Computed values

With PBE, we obtain for NiAs-type IrSn [P63/mmc] a density of states within about 0.2 eV of the Fermi level of 0.398 states/eV per atom and a mean Fermi velocity of 7.778 10⁵ m/s.
Calculations on orthorhombic MoN2Nb [Imm2] (fixed WMoN2 cell) with PBE yield a density of states within about 0.2 eV of the Fermi level of 0.361 states/eV per atom and a mean Fermi velocity of 5.111 10⁵ m/s.
Calculations on CaF2-type cobalt disilicide (under uniaxial strain of +2% in the [110] direction) with LDA yield a density of states within about 0.2 eV of the Fermi level of 0.338 states/eV per atom, a mean Fermi velocity of 7.509 10⁵ m/s, a Drude plasma energy (mean over directions) of 6.508 eV, a resistivity times mean free path, ρλ (mean over directions) of 9.173 10⁻¹⁶ Ω m², an energy relative to the unstrained cell of 3.680 meV/atom and a uniaxial stress, positive in tension of 4.827 GPa. Experimentally, unstrained CoSi2 (Fm-3m) has a plasma energy of 5.8 eV (optical).
Calculations on SrSn [Cmcm] with LAK yield a density of states within about 0.2 eV of the Fermi level of 0.380 states/eV per atom.